1. hcp Hf (space group P63/mmc): PBEsol+U density of states within about 0.2 eV of the Fermi level 0.821 states/eV per atom, mean Fermi velocity 3.508 10⁵ m/s
2. GaBiAu2O4 (space group P-3m1, No. 164): DFT-PBEsol energy of formation -0.84 eV/atom
3. RuPtGeSi (space group Pmc2_1, No. 26): LAK (remark: doubtful: it includes the strain energy of another functional's geometry) energy of formation -0.50 eV/atom
4. NbTaAl2Pb4O12 (space group I4/mmm, No. 139): DFT (LDA) hole mass (harmonic mean over directions) 0.476 m_e
5. Pb2Lu (space group I4/mmm, No. 139): PET-OMat-S (machine-learned potential) energy of formation -0.14 eV/atom
6. GaScO3 (space group R32, No. 155), R32 ordered phase, 12% dissimilar pairs: MACE-MPA-0 (machine-learned potential) volume 11.0 Å³/atom
7. ZnMgO2 (space group P4/mmm, No. 123), +2% uniaxial deformation along [100]: PET-OMAD-S (machine-learned potential) (remark: without LO-TO splitting) top optical phonon 513 cm-1
8. Mn2P2O7 (space group P2_1/c, No. 14): DFT (LDA) (remark: not the ground state) largest spin moment on one atom 4.048 μB, energy relative to the C2/m structure -0.12 meV/atom